Computed values

| Compound | System | Theory | Remark | Elastic stiffness coefficient c44 (Voigt notation) [GPa] | Elastic stiffness coefficient c55 (Voigt notation) [GPa] | Elastic stiffness coefficient c66 (Voigt notation) [GPa] |
|---|---|---|---|---|---|---|
| polar orthorhombic (Pca21) Hf0.5Zr0.5O2 with Sn on 6.25% of the cation sites | stress-free, one quasi-random Hf15Zr15Sn2O64 cell, single domain, axis 1 the long one and 3 along the polarization as counted from fluorite | PBEsol | not checked against measurements | 86 | 82 | 124 |